DFT-r2SCAN predicts that cleavage through a sheet of Be on Cu sites in the (111) plane of Cu (Fm-3m) (Γ_Be = 4.52 nm⁻² (1 per 4 primitive 2D cells), cell charge q = 0, cleaved between atomic planes spaced by 2.06 Å) (remark: this method missed its lab check) has a change in relaxed cleavage energy per beryllium atom (energy of segregation from the crystal to the cleaved surface, negative means embrittlement) of 0.11 eV and a relative change in relaxed work of separation with respect to the pure crystal of 2.4 %.
RPBE on rescaled r2SCAN geometries predicts that cleavage through a sheet of Be on Al sites in the (111) plane of Al (Fm-3m) (3.63 Be per nm² or 1 per 4 primitive cells of the plane, neutral cell, cut between atomic planes 2.30 Å apart) (remark: the same calculation in r2SCAN missed its lab check) has a change in relaxed cleavage energy per beryllium atom (energy of segregation from the crystal to the cleaved surface, negative means embrittlement) of 0.18 eV and a relative change in relaxed work of separation with respect to the pure crystal of 6.7 %.
PBEsol on rescaled r2SCAN geometries gives cleavage through a sheet of Be on Rh sites in the (111) plane of Rh (Fm-3m) (Γ_Be = 4.0 nm⁻² (1 per 4 primitive 2D cells), cell charge q = 0, cleaved between atomic planes spaced by 2.19 Å) (remark: the same calculation in r2SCAN missed its lab check; may be of another magnetic state) a change in relaxed cleavage energy per beryllium atom (energy of segregation from the crystal to the cleaved surface, negative means embrittlement) of -0.11 eV and a relative change in relaxed work of separation with respect to the pure crystal of -1.5 %.